tetragonal ScPt7Si2 (space group #139) by r2SCAN meta-GGA → optical reflectivity R at 450 nm 57 %, optical reflectivity R at 550 nm 55 %, optical reflectivity R at 633 nm 57 %, optical reflectivity R at 650 nm 56 %
tetragonal Gd2Be2GeO7 (space group #113) by r2SCAN meta-GGA → average spin moment m_s per Gd site including the moments it induces 7 μB
tetragonal YCuBi2 (space group #129) by r²SCAN+rVV10 → plasma frequency ω_p 5.21 eV, Fermi-surface rms average of v_F 9.85 ×10⁵ m/s, product of electrical resistivity ρ and carrier mean free path λ 19.5 ×10⁻¹⁶ Ω m², minimum plasma energy ħω_p 3.06 eV, plasma frequency along the direction where it is highest 6.00 eV, ρλ product along the best axis 15.5 ×10⁻¹⁶ Ω m²
orthorhombic LaRhGa4 (space group #63) by r2SCAN meta-GGA → interband part of Im ε(ω) at a photon energy of 0.5 eV 57, interband part of Im ε(ω) at a photon energy of 0.75 eV 59, interband part of Im ε(ω) at a photon energy of 1 eV 46, interband part of Im ε(ω) at a photon energy of 1.25 eV 38, interband part of Im ε(ω) at a photon energy of 1.5 eV 32, interband part of Im ε(ω) at a photon energy of 2 eV 22
HfPdCuAl (space group F-43m) by r2SCAN meta-GGA → interband part of Im ε(ω) at a photon energy of 0.5 eV 5.9, interband part of Im ε(ω) at a photon energy of 0.75 eV 26, interband part of Im ε(ω) at a photon energy of 1 eV 35, interband part of Im ε(ω) at a photon energy of 1.25 eV 31, interband part of Im ε(ω) at a photon energy of 1.5 eV 26, interband part of Im ε(ω) at a photon energy of 2 eV 13
tetragonal SrCu2GaAl (space group #129) by r2SCAN meta-GGA → interband part of Im ε(ω) at a photon energy of 0.5 eV 74, interband part of Im ε(ω) at a photon energy of 0.75 eV 51, interband part of Im ε(ω) at a photon energy of 1 eV 31, interband part of Im ε(ω) at a photon energy of 1.25 eV 27, interband part of Im ε(ω) at a photon energy of 1.5 eV 23, interband part of Im ε(ω) at a photon energy of 2 eV 11
BaCo(CO3)F2 (space group P63) by HSE06 hybrid DFT → theoretical lowest direct bandgap 5.10 eV
Ag2FeBr4 (space group I-42m) by HSE06 hybrid DFT → largest unsigned sphere-projected magnetic moment among iron sites 3.56 μB
orthorhombic SrCaMgBi2 (space group #36) by r²SCAN+rVV10 → Bi 6s PDOS per atom integrated over occupied states 1.8, normalized first moment of the occupied Bi 6s projected density of states about the VBM -10.64 eV, Bi 6p PDOS per atom integrated over occupied states 4.9, normalized first moment of the occupied Bi 6p projected density of states about the VBM -2.04 eV
hexagonal Ho3CuSnS7 (space group #173) by r²SCAN shifted to the HSE06 gap (remark: 4f levels left out) → theoretical absorption threshold measured from the band-gap energy 0.24 eV, energy at which direct absorption first reaches 10 per micrometre 3.19 eV, 589 nm absorption coefficient due to k-conserving transitions 0.00 per μm, ideal solar cell efficiency for a 0.5 μm thick absorber with direct absorption only 7.7 %
orthorhombic Cs2Se2S (space group #36) by HSE06 hybrid DFT → theoretical band gap E_g 1.93 eV
rhombohedral Nb2Rh3In2 (space group #166) by r2SCAN meta-GGA → magnetic moment at the Nb site 0.20 μB